{"compound": "β-Si3N4 (0001) surface with OH and NH densities of 6.0 and 6.0 nm⁻², respectively", "system": "reaction O-H* + ZnEt2 → O-ZnEt* + C2H6 (first ligand exchange), A = 1.50 nm² per surface cell", "method": "r2SCAN+rVV10", "zero-point correction to the activation barrier (from the adsorbed state) [eV]": -0.12, "zero-point correction to the transition-state energy (relative to the separated reactants) [eV]": -0.11, "zero-point correction to the adsorption energy before reaction [eV]": 0.01, "zero-point correction to the reaction energy (from the separated reactants to the separated products) [eV]": 0.00}
{"compound": "pristine InAs(110) surface", "system": "etch step *AsH2 + *AsH → *As + AsH3(g) (AsH3 forming from AsH2 and a neighbouring AsH; once the site has reacted with 3 HBr), surface area of 1.57 nm² per cell", "method": "r2SCAN+rVV10", "remark": "the initial surface may have a lower form", "zero-point correction to the activation barrier [eV]": -0.12, "zero-point correction to the reaction energy (to the separated products) [eV]": -0.04}
{"compound": "mono-H-terminated Si(111), one H per top-layer Si", "system": "etch step (*Si)SiI3 + I(g) → *Si• + SiI4(g) (I• breaking the last Si-Si back bond; once the site has reacted with 2 HI), surface area of 1.15 nm² per cell", "method": "r2SCAN+rVV10", "remark": "its electronic state is in doubt; other bonds change too", "zero-point correction to the activation barrier (from the adsorbed state) [eV]": -0.02}
{"compound": "(000-1) surface of 4H-SiC with H adsorbed on the remaining sites", "system": "reaction F* + H* → HF(g) (recombinative desorption) at two neighbouring top atoms (C-F and C-H), in-plane supercell area of 0.98 nm²", "method": "r2SCAN+rVV10", "zero-point correction to the activation barrier [eV]": -0.19, "zero-point correction to the reaction energy (to the separated products) [eV]": -0.12}
{"compound": "clean Au(111)", "system": "reaction AlMe3 → AlMe2* + Me* (dissociative adsorption), A = 1.16 nm² per surface cell", "method": "r2SCAN+rVV10", "zero-point correction to the activation barrier (from the adsorbed state) [eV]": -0.01, "zero-point correction to the transition-state energy (relative to the separated reactants) [eV]": 0.05, "zero-point correction to the adsorption energy before reaction [eV]": 0.05, "zero-point correction to the reaction energy (from the separated reactants to the product) [eV]": 0.04}
{"compound": "bare amorphous InGaZnO4 surface", "system": "etch step *In + *OH + HBr(g) → *In-Br + H2O(g) (HBr turning OH into H2O, with its Br going to In; once the site has reacted with 1 HBr), surface area of 1.16 nm² per cell", "method": "r2SCAN+rVV10", "remark": "one patch of a glass that a learned potential made; the path doesn't form the gaseous product; the reference surface relaxed to a lower form", "zero-point correction to the activation barrier (from the adsorbed state) [eV]": -0.04, "zero-point correction to the transition-state energy (relative to the separated reactants) [eV]": -0.01}
{"compound": "fluorinated m-HfO2(-111), F areal density 18.3 × 10¹⁴ cm⁻²", "system": "etch step *HfF4 + HF(g) → *HfF4-F + H (on 1 O) (HF splitting its H-F bond), starting geometry around one Hf atom: Hf-O bonds of 1.96, 1.98, 2.22 Å, Hf-F bonds of 2.01, 2.05, 2.14, 2.34 Å, in a cell of 1.31 nm²", "method": "r2SCAN+rVV10", "remark": "the surface is metastable, as it has a lower form", "zero-point correction to the activation barrier (from the adsorbed state) [eV]": -0.03, "zero-point correction to the transition-state energy (relative to the separated reactants) [eV]": 0.06, "zero-point correction to the adsorption energy before reaction [eV]": 0.08, "zero-point correction to the reaction energy (from the separated reactants to the product) [eV]": 0.11}
{"compound": "otherwise H-covered GaN(0001)", "system": "reaction N2H4(g) + C2H5* → N2H3* + C2H6(g) (exchange with a surface group; the molecule's H atom bonds to the surface group's C atom, and the rest of the molecule stays on the surface) at a surface Ga atom, H on three top atoms in four, a neighbouring Ga bears H, 1.05 nm² cell", "method": "r2SCAN+rVV10", "zero-point correction to the activation barrier (from the adsorbed state) [eV]": -0.15, "zero-point correction to the transition-state energy (relative to the separated reactants) [eV]": -0.04, "zero-point correction to the adsorption energy before reaction [eV]": 0.11, "zero-point correction to the reaction energy (from the separated reactants to the separated products) [eV]": 0.02}
{"compound": "a-SiO2 with F at an areal density of 4.1 × 10¹⁴ cm⁻²", "system": "etch step (*O)3SiF + CF2(g) → (*O)2SiF-CF2-*O (CF2 inserting into the Si-O back bond), reactive Si starting with F, O, O, O neighbours at 1.56, 1.61, 1.62, 1.64 Å, losing its 1.62 Å bond, 1.45 nm² simulation cell", "method": "r2SCAN+rVV10", "remark": "one patch of a glass that a learned potential made; one site of one small amorphous model; the surface is metastable, as it has a lower form", "zero-point correction to the activation barrier (from the adsorbed state) [eV]": 0.03, "zero-point correction to the transition-state energy (relative to the separated reactants) [eV]": 0.07, "zero-point correction to the adsorption energy before reaction [eV]": 0.03, "zero-point correction to the reaction energy (from the separated reactants to the product) [eV]": 0.11}
{"compound": "Si0.5Ge0.5(100)-(2×1):Cl (one Cl per dimer atom)", "system": "etch step (*Si)GeCl3 → *SiCl + GeCl2(g) (GeCl2 leaving; once the site has reacted with 2 HCl), Ge–Cl = 2.15/2.15/2.15 Å and Ge–Si = 2.43 Å at the reacting Ge before scission of its 2.15 and 2.43 Å bonds, 1.22 nm² supercell", "method": "r2SCAN+rVV10", "remark": "includes the strain of a crowded layer; one random arrangement of the alloy", "zero-point correction to the activation barrier [eV]": -0.03}
{"compound": "a-Si2N2O with coverages of 1.7 nm⁻² for NH2, 3.4 nm⁻² for OH and 3.4 nm⁻² for NH", "system": "etch step (*N)(*O)2Si(NH2) + HF(g) + NH3(g) → (*N)(*O)SiF(NH2) + *OH + NH3(g) (HF breaking the Si-O back bond, with NH3 as the proton's relay), attack on the 1.63 Å bond of the Si with pre-reaction bonds to O (1.63, 1.64 Å) and N (1.71, 1.72 Å), in a cell of 1.18 nm²", "method": "r2SCAN+rVV10", "remark": "a proton is already shared or passed in the adsorbed state; one patch of a glass that a learned potential made; one site of one small amorphous model; other bonds change too; the saddle covers only a later part of the step; the surface is metastable, as it has a lower form", "zero-point correction to the activation barrier (from the adsorbed state) [eV]": -0.01}
{"compound": "LiF(100) facet", "system": "ligand transfer F* + Hacac → acac* + HF, which hands acac to a top Li atom (originally bonded to 5 F), surface area of 1.18 nm² per cell", "method": "r2SCAN+rVV10", "remark": "the saddle may be that of another motion", "zero-point correction to the activation barrier (from the adsorbed state) [eV]": -0.01, "zero-point correction to the transition-state energy (relative to the separated reactants) [eV]": -0.01}